Cr2Co5Ni4 [C2/m] | r²SCAN | average Bader volume per Cr atom: 10.1 Å^3 | average Bader volume per Co atom: 11.3 Å^3 | average Bader volume per Ni atom: 11.4 Å^3
TaNb₂Mo [F-43m, cubic] | r²SCAN | average Bader volume per Ta atom: 17.5 Å^3 | average Bader volume per Nb atom: 16.3 Å^3 | average Bader volume per Mo atom: 19.1 Å^3
La₃Pd₈Ag [R3m, rhombohedral] | r²SCAN | average Bader volume per La atom: 20.5 Å^3 | average Bader volume per Pd atom: 18.7 Å^3 | average Bader volume per Ag atom: 20.3 Å^3
Sc4Co3Cu [P4/mmm] | r²SCAN | average Bader volume per Sc atom: 11.0 Å^3 | average Bader volume per Co atom: 20.7 Å^3 | average Bader volume per Cu atom: 21.3 Å^3
La₃Rh₃Zn [Cmcm, orthorhombic] | r²SCAN | average Bader volume per La atom: 22.5 Å^3 | average Bader volume per Rh atom: 24.4 Å^3 | average Bader volume per Zn atom: 16.9 Å^3
hexagonal antiperovskite Ba₃SbN | r2SCAN+rVV10 | average Bader volume per Ba atom: 29.0 Å^3 | average Bader volume per Sb atom: 58.3 Å^3 | average Bader volume per N atom: 17.4 Å^3
YWB₄ [Pbam, orthorhombic] | r²SCAN | average Bader volume per Y atom: 12.8 Å^3 | average Bader volume per W atom: 13.9 Å^3 | average Bader volume per B atom: 9.2 Å^3
CaGa₂Ge₂ [P-3m1, trigonal] | r²SCAN | average Bader volume per Ca atom: 14.5 Å^3 | average Bader volume per Ga atom: 18.6 Å^3 | average Bader volume per Ge atom: 28.2 Å^3